First-principles data

Q: What does r2SCAN give for double perovskite Ba₂NbO₆Sc (at 16 GPa)?
A: The atomic volume is 12.9 A^3/atom.